Computed values

With r2SCAN+rVV10, we obtain for initially bare 4H-SiC(11-20), after adsorbing 22.4 O per nm² (1.07 nm² cell) (remark: a lower structure may exist; a rebuilt layer, which a real surface needn't reach; from a provisional projection) an average Si-C back-bond ICOHP before surface modification (bonds that stay intact, surface Si that receives 1 added O) of -7.04 eV and an average Si-C back-bond ICOHP after surface modification (unbroken bonds, surface Si with 1 added O) of -7.14 eV.